Simulation summary

crystal	system	method	remark	stable charge from the valence band maximum to the conduction band minimum of InAs [e]
interfacial In dangling bond backed by two As and one O, with F added, in Al₂O₃ on In-terminated InAs(001)	depth 0.5 Å in InAs from interface 2, between its lower cation-terminated (001) face and Al₂O₃	DFT-HSE06	one site in one model; shallow levels aren't counted; a lower structure may be missing; the passivant also bonds to other atoms; includes a wider rearrangement of the stack	0.00